Calculated properties

Formula & System & Functional & Remark & Result \\
\hline
NH2/NH-terminated β-Si3N4(0001) (6.0 NH2/nm², 6.0 NH/nm²) & etch step (*N)2(*NH)Si(CH3) + H2O(g) → (*N)2(*NH)Si(OH) + CH4(g) (H2O replacing CH3), in-plane cell area of 1.50 nm² & r2SCAN+rVV10 & the saddle may be that of another motion & Si-O distance at the transition state (a bond that the reaction forms) 3.36 Å; C-H distance at the transition state (a bond that the reaction forms) 1.10 Å; O-H distance at the transition state (a bond that the reaction breaks) 2.26 Å; Si-C distance at the transition state (a bond that the reaction breaks) 4.19 Å \\
Si0.5Ge0.5(100) in which every dimer has its Si capped by OH and its Ge by H, on alternate sides of the row & etch step (*GeH)(*Si)2Si(OH) + H2O(g) → (*Si)2Si(OH)2 + *GeH2 (H2O breaking the Si-Ge dimer bond), r(Si–O) 1.66 Å, r(Si–Si) 2.35 and 2.37 Å, r(Si–Ge) 2.47 Å in the initial state, 1.22 nm² cell & r2SCAN+rVV10 & one random arrangement of the alloy & Si-O distance at the transition state (a bond that the reaction forms) 1.90 Å; Ge-H distance at the transition state (a bond that the reaction forms) 2.39 Å; O-H distance at the transition state (a bond that the reaction breaks) 0.98 Å; Si-Ge distance at the transition state (a bond that the reaction breaks) 3.08 Å; lower bound on the transition state's imaginary frequency 160 cm-1 \\